tetragonal CHfInTi$_{2}$ (P4/mmm, No. 123) was studied in SOGGA, where its single-crystal elastic constant C33 equals 345.0 GPa, its single-crystal elastic constant C44 equals 77.10 GPa, its Hill-averaged Poisson ratio equals 0.247, its polycrystalline longitudinal elastic wave velocity v$_{l}$ equals 5.861 km s⁻¹, its isotropic aggregate V$_{S}$ equals 3.398 km s⁻¹ and its Debye temperature Θ$_{D}$ from the average sound velocity equals 447.8 K.
hexagonal Ag$_{5}$In (P-62m, No. 189) was studied in r²SCAN, where its single-crystal elastic constant C33 equals 155.4 GPa, its single-crystal elastic constant C44 equals 20.93 GPa, its Hill-averaged Poisson ratio equals 0.378, its polycrystalline longitudinal elastic wave velocity v$_{l}$ equals 3.607 km s⁻¹, its isotropic aggregate V$_{S}$ equals 1.598 km s⁻¹ and its Debye temperature Θ$_{D}$ from the average sound velocity equals 205.1 K.
rhombohedral GeSb$_{2}$Se$_{2}$Te$_{2}$ (R-3m, No. 166) was studied in PBEsol, where its single-crystal elastic constant C33 equals 85.44 GPa, its single-crystal elastic constant C44 equals 55.36 GPa, its Hill-averaged Poisson ratio equals 0.251, its polycrystalline longitudinal elastic wave velocity v$_{l}$ equals 3.931 km s⁻¹, its isotropic aggregate V$_{S}$ equals 2.267 km s⁻¹ and its Debye temperature Θ$_{D}$ from the average sound velocity equals 251.9 K.
RbLiZrF6 (P312) was studied in LDA, where its single-crystal elastic constant C33 equals 39.78 GPa, its single-crystal elastic constant C44 equals 17.77 GPa, its Hill-averaged Poisson ratio equals 0.331, its polycrystalline longitudinal elastic wave velocity v$_{l}$ equals 3.825 km s⁻¹, its isotropic aggregate V$_{S}$ equals 1.921 km s⁻¹ and its Debye temperature Θ$_{D}$ from the average sound velocity equals 254.9 K.
Nb4Cr (R-3m) was studied in PBEsol, where its single-crystal elastic constant C33 equals 213.7 GPa, its single-crystal elastic constant C44 equals 57.40 GPa, its Hill-averaged Poisson ratio equals 0.435, its polycrystalline longitudinal elastic wave velocity v$_{l}$ equals 5.136 km s⁻¹, its isotropic aggregate V$_{S}$ equals 1.743 km s⁻¹ and its Debye temperature Θ$_{D}$ from the average sound velocity equals 233.1 K.
Within PBEsol, Ta2BeNb3 (R-3m) is found to have a single-crystal elastic constant C33 of 258.8 GPa, a single-crystal elastic constant C44 of 45.75 GPa, a Hill-averaged Poisson ratio of 0.366, a polycrystalline longitudinal elastic wave velocity v$_{l}$ of 4.813 km s⁻¹, an isotropic aggregate V$_{S}$ of 2.213 km s⁻¹ and a Debye temperature Θ$_{D}$ from the average sound velocity of 291.6 K.
Within PBEsol, rhombohedral Co$_{3}$GePtSi$_{3}$ (R3, No. 146) is found to have a single-crystal elastic constant C33 of 350.4 GPa, a single-crystal elastic constant C44 of 74.43 GPa, a Hill-averaged Poisson ratio of 0.338, a polycrystalline longitudinal elastic wave velocity v$_{l}$ of 5.881 km s⁻¹, an isotropic aggregate V$_{S}$ of 2.907 km s⁻¹ and a Debye temperature Θ$_{D}$ from the average sound velocity of 426.8 K.
rhombohedral AsAuGe (R3m, No. 160) was studied in PBEsol, where its single-crystal elastic constant C33 equals 293.6 GPa, its single-crystal elastic constant C44 equals 10.65 GPa, its Hill-averaged Poisson ratio equals 0.310, its polycrystalline longitudinal elastic wave velocity v$_{l}$ equals 3.515 km s⁻¹, its isotropic aggregate V$_{S}$ equals 1.843 km s⁻¹ and its Debye temperature Θ$_{D}$ from the average sound velocity equals 213.3 K.
tetragonal AsIZn$_{2}$ (I-42d, No. 122) was studied in PBEsol, where its single-crystal elastic constant C33 equals 63.26 GPa, its single-crystal elastic constant C44 equals 24.29 GPa, its highest zone-center phonon frequency of the computed cell equals 292.8 cm⁻¹, its Hill-averaged Poisson ratio equals 0.307, its polycrystalline longitudinal elastic wave velocity v$_{l}$ equals 3.557 km s⁻¹ and its isotropic aggregate V$_{S}$ equals 1.879 km s⁻¹.
Within PBEsol, trigonal HfO$_{6}$SbY (P312, No. 149) is found to have a single-crystal elastic constant C33 of 165.5 GPa, a single-crystal elastic constant C44 of 78.75 GPa, a Hill-averaged Poisson ratio of 0.297, a polycrystalline longitudinal elastic wave velocity v$_{l}$ of 5.997 km s⁻¹, an isotropic aggregate V$_{S}$ of 3.220 km s⁻¹ and a Debye temperature Θ$_{D}$ from the average sound velocity of 453.6 K.
MgSeO4 (I-4) was studied in PBEsol, where its single-crystal elastic constant C33 equals 16.69 GPa, its single-crystal elastic constant C44 equals 5.54 GPa, its Hill-averaged Poisson ratio equals 0.282, its polycrystalline longitudinal elastic wave velocity v$_{l}$ equals 2.891 km s⁻¹, its isotropic aggregate V$_{S}$ equals 1.592 km s⁻¹ and its Debye temperature Θ$_{D}$ from the average sound velocity equals 200.0 K.
Within HSE06, tetragonal AgBa$_{2}$CCo (P4/mmm, No. 123) is found to have a single-crystal elastic constant C33 of 217.0 GPa, a single-crystal elastic constant C44 of 8.36 GPa, a Hill-averaged Poisson ratio of 0.313, a polycrystalline longitudinal elastic wave velocity v$_{l}$ of 3.677 km s⁻¹, an isotropic aggregate V$_{S}$ of 1.917 km s⁻¹ and a Debye temperature Θ$_{D}$ from the average sound velocity of 218.4 K.
Within rVV10, trigonal HfSe$_{2}$SnTe$_{2}$ (P-3m1, No. 164) is found to have a single-crystal elastic constant C33 of 37.06 GPa, a single-crystal elastic constant C44 of 9.57 GPa and a Hill-averaged Poisson ratio of 0.280.
trigonal F$_{2}$INa$_{3}$ (P-3m1, No. 164) was studied in PBEsol, where its single-crystal elastic constant C33 equals 36.61 GPa, its single-crystal elastic constant C44 equals 18.94 GPa, its Hill-averaged Poisson ratio equals 0.286, its polycrystalline longitudinal elastic wave velocity v$_{l}$ equals 3.749 km s⁻¹, its isotropic aggregate V$_{S}$ equals 2.054 km s⁻¹ and its Debye temperature Θ$_{D}$ from the average sound velocity equals 257.5 K.
tetragonal NbRu$_{3}$TaW (P4mm, No. 99) was studied in PBEsol, where its single-crystal elastic constant C33 equals 370.3 GPa, its single-crystal elastic constant C44 equals 67.77 GPa, its intraband plasma frequency ω$_{p}$ (isotropic average) equals 5.600 eV, its Drude ħω_p (ab-plane component) equals 6.085 eV, its c-axis Drude plasma frequency equals 4.474 eV and its direction-averaged ρλ equals 7.383 10⁻¹⁶ Ω m².
Within PBEsol, tetragonal TaTi$_{2}$W$_{2}$ (I4/mmm, No. 139) is found to have a single-crystal elastic constant C33 of 244.3 GPa, a single-crystal elastic constant C44 of 42.45 GPa, an intraband plasma frequency ω$_{p}$ (isotropic average) of 5.543 eV, a Drude ħω_p (ab-plane component) of 6.130 eV, a c-axis Drude plasma frequency of 4.126 eV and a direction-averaged ρλ of 6.505 10⁻¹⁶ Ω m².